First-principles data

Task: estimate the r²SCAN+rVV10 result for the CsTaSeS2(110) surface (space group #36).
Answer: surface energy per unit area 0.24 J m⁻²

Task: estimate the r²SCAN+U result for Cu3AlO6 (space group #51) (remark: the magnetic order is undecided).
Answer: largest atomic magnetic moment 0.78 μB, magnetisation μ0M 0.18 T, Fermi-level spin polarization magnitude 23 % and lowest energy among non-FM spin configurations, referenced to FM 1 meV per magnetic atom

Task: estimate the r²SCAN+U result for Sr2YMnO5 (space group #11).
Answer: calculated direct gap Eg^dir 1.01 eV

Task: estimate the r²SCAN result for TiMnAs (space group Pnma).
Answer: formation energy per atom -0.76 eV per atom

Task: estimate the r²SCAN result for NaInGe (space group #129).
Answer: atomic volume 25.1 Å^3/atom

Task: estimate the r²SCANh result for GaTi4SbO12 (space group Immm).
Answer: calculated band gap in the presence of spin-orbit coupling 3.07 eV, mass density 5.08 g cm⁻³ and decomposition energy ΔEd (compound minus competing phases) 5 meV per atom

Task: estimate the r²SCAN result for the (001) surface of Zr3Ta2Ga2Si (space group Cmcm).
Answer: work function φ 3.63 eV

Q: What does r²SCAN+rVV10 give for Ta3Al3Bi4 (space group #14)?
A: The atomic volume is 24.8 Å^3/atom.

Task: estimate the r²SCAN result for BiPtRhIrO6 (space group #5).
Answer: formation energy per atom -0.67 eV per atom

Q: What does r²SCAN+rVV10 give for ZnNi3S4 (space group R-3m)?
A: The calculated band gap is 0.46 eV.

Task: estimate the r²SCAN result for CrFeAs (space group #189).
Answer: atomic volume 14.5 Å^3/atom

Task: estimate the r²SCAN result for AlHfVO6 (space group P21/m).
Answer: formation energy per atom -3.09 eV per atom